When Y3ScPd8Cu4 (Immm, no. 71) is calculated with BEEF-vdW (remark: doubtful: it includes the strain energy of another functional's geometry), the ΔE_mix vs. I4/mmm ScPd2Cu and I4/mmm YPd2Cu is 3.786 meV atom⁻¹. We ran HSE on Ru substituting for Rh in RhPdCuIn (F-43m) (1 in 8) and found that its electronic DOS in a window of about ±0.4 eV centered on the Fermi energy is 0.269 states/eV per atom. We ran r²SCAN+D3(BJ) on a 2D slab of HfVS2Se2 (C2/m, no. 12) (2 monolayers) and found that its electronic DOS in a window of about ±0.2 eV centered on the Fermi energy is 0.324 states/eV per atom, its spin polarisation near the Fermi level is 77.55 % and its maximum site-projected spin moment is 1.412 μ_B. We ran GGA-PBEsol on a neutral Bi-on-Rh antisite in RhPt2Bi4 (C2/m) (28-atom cell) and found that its electronic DOS in a window of about ±0.4 eV centered on the Fermi energy is 0.490 states/eV per atom. When a 2D slab of Hf2TaS3Te3 (Cm, no. 8) (2 monolayers) is calculated with DFT-LDA, the electronic DOS in a window of about ±0.2 eV centered on the Fermi energy is 0.432 states/eV per atom. When the (0001) surface of D019 Co3Pt (P63/mmc) (8.2 Å film) is calculated with r²SCAN, the surface energy per unit area is 2.11 J/m^2. When ordered Cd0.875Hg0.125S0.875Se0.125 (R3m, no. 160) is calculated with HSE, the cell length a is 4.188 Å and the c is 82.08 Å. When TaW5As6 (Amm2, no. 38) is calculated with vdW-DF-C09 (remark: doubtful: it includes the strain energy of another functional's geometry), the formation energy per atom is 0.14 eV atom⁻¹. When RuRh2Pd (P4/mmm, no. 123) is calculated with GGA-PBEsol, the bulk elastic modulus is 276 GPa. When a Te_Bi center in CuZnBi (F-43m, no. 216) (doped with 25% tellurium) is calculated with GGA-PBEsol (remark: doubtful), the electronic DOS in a window of about ±0.4 eV centered on the Fermi energy is 0.293 states/eV per atom. When a neutral V_Hf center (site 2 of 2) in Hf2ZrSiC4 (P3m1, no. 156) (32-atom supercell, referenced to the pure elements) is calculated with WC (remark: doubtful: it includes the strain energy of another functional's geometry), the formation energy E_f is 8.41 eV. We ran MVS on the (001) surface of WRu2 (I41/amd) (11.7 Å film) and found that its electronic DOS in a window of about ±0.2 eV centered on the Fermi energy is 0.838 states/eV per atom.